DFT results

Q: What does r2SCAN give for an O atom (bonded to 1 In and 2 Ga; 3.21 Å from the defect) at interstitial H (charge -1; as H on metal; nearest metals Zn at 1.8 Å, In at 2.0 Å, Ga at 2.8 Å, Ga at 3.1 Å and In at 3.2 Å) in amorphous form of InGaZnO$_4$ (remark: such values missed their lab check; a learned potential made the glass; usually not the lowest form at this charge)?
A: The quadrupole coupling C_Q of ¹⁷O is 5.41 MHz and the field-gradient asymmetry η is 0.62.

Q: What does r2SCAN give for an O atom (bonded to 3 Ga at 1.87 to 1.93 Å) (the lower in coupling of 2 such) in amorphous Ga2O3 (defect-free, quenched sample 1) (remark: such values missed their lab check; a learned potential made the glass)?
A: The quadrupole coupling C_Q of ¹⁷O is 5.85 MHz and the field-gradient asymmetry η is 0.48.

Task: estimate the LAK on r2SCAN geometries result for an O atom (bonded to 1 In and 2 Ga; 3.47 Å from the defect) at interstitial H (charge +1; as a hydroxyl; nearest metals Ga at 2.3 Å, Ga at 2.4 Å, Ga at 2.5 Å, Ga at 2.8 Å and Ga at 3.4 Å) in amorphous In-Ga oxide (In:Ga = 1:5) (remark: such values missed their lab check; a learned potential made the glass; includes a lasting rearrangement of the glass).
Answer: quadrupole coupling C_Q of ¹⁷O 3.98 MHz